First-principles data

We ran r²SCAN on r²SCAN+rVV10 geometries on a C atom (in a molecule with no bond to the surface; bonded to H and 2 C; one of 5 alike) of intact adsorbed benzaldehyde on amorphous SiO2 surface at a coverage of 4.1 Si-CH3 groups per nm² (surface concentration Γ = 0.69 nm⁻²) (remark: one small patch, and a learned potential made the glass; at best metastable, as a reacted form is lower) and found that its Bader charge of C (ground state) is -0.08 e, its Bader charge of C (with the core hole, counting its charge) is -1.25 e, its adsorbate's gain of Bader electrons with the core hole (which overstates the charge transfer) is 0.07 and its range of the initial-state C 1s shifts over the like atoms (highest less lowest) is 0.21 eV.
We ran r²SCAN on r²SCAN+rVV10 geometries on a C atom (in CO; bonded to O, and to 2 Si of the surface) of reacted CO (inserted into a surface Si-Si bond) on Si(100)-(2×1):F with F–Si–Si–F dimers (surface concentration Γ = 0.85 nm⁻²) (remark: other products may be lower) and found that its Bader charge of C (ground state) is -0.18 e.